First-principles data

| compound | space group | system | theory | result |
|---|---|---|---|---|
| GeSi3O8 | Cmmm | +1.6% biaxial strain in the (001) plane | LDA | hole effective mass m_h* harmonically averaged over directions 1.276 m_0; strain-induced change in total energy 6.211 meV per atom; ⟨σ_∥⟩ (tension positive) 7.435 GPa |
| MgCd2ZnS4 | I-4 | - | PBE | hole effective mass m_h* harmonically averaged over directions 0.421 m_0; Voigt–Reuss–Hill shear modulus 21.06 GPa; polycrystalline Young's modulus (Hill) 56.34 GPa; single-crystal elastic constant C11 74.36 GPa; single-crystal elastic constant C12 49.82 GPa |